DFT results

diamond cubic silicon, Sn–C defect pair (Sn_Si–Cᵢ), charge -1, spin 1/2, about Cs symmetry, nucleus: C with 3 Si at 1.76 to 1.79 Å, part of the defect, 1.76 Å from the atom with the most spin | r2SCAN on HSE06 geometries (remark: probably depends on the cell's size) | spin-up minus spin-down electron count in the atom's Voronoi cell 0.008 electrons
monoclinic hafnium dioxide in P2₁/c, C–vacancy defect pair (C_O–V_O), charge -1, spin 1/2, on the O site with 4 Hf at a mean 2.20 Å and the O site with 3 Hf at a mean 2.08 Å, about C1 symmetry, nucleus: Hf with 5 O at 2.06 to 2.30 Å and 1 C at 2.09 Å, 3.43 Å from the atom with the most spin | HSE06 | spin-up minus spin-down electron count in the atom's Voronoi cell 0.150 electrons | s-orbital spin population in the atom's PAW sphere 0.001 electrons | integrated p spin density inside the atomic PAW sphere 0.003 electrons | d-orbital spin population in the atom's PAW sphere 0.071 electrons
4H-silicon carbide, Cl–H defect pair (Cl_C–Hᵢ), 4H polytype, charge -1, spin 1/2, on the hexagonal site of C, about C1 symmetry, nucleus: Si with 3 C at 1.83 to 1.84 Å, 1 Cl at 2.47 Å and 2 Si at 2.64 Å, with the most spin | r2SCAN on HSE06 geometries | spin-up minus spin-down electron count in the atom's Voronoi cell 0.306 electrons